First-principles data

- Pd<sub>7</sub>Ti (Fm-3m): GGA-PBEsol K<sub>0</sub> 205 GPa
- Al<sub>4</sub>S<sub>2</sub>Te<sub>3</sub>Se (P1): SCAN+rVV10 atomic volume 28 Å^3/atom
- Ag<sub>2</sub>BaGeSSe<sub>3</sub> (P1), under uniaxial strain of -2% in the [100] direction: HSE unit-cell edge length a 6.366 Å, length of lattice vector b 6.599 Å, c 6.556 Å, calculated density 5.482 g cm⁻³, average nearest-neighbour interatomic distance 2.492 Å, distance from sulfur to the closest atom in its first coordination shell 2.213 Å
- GeBi<sub>2</sub>SeTe<sub>3</sub> (R3m), under biaxial strain of +2.4% in the (11-20) plane: LDA atomic volume 30 Å^3/atom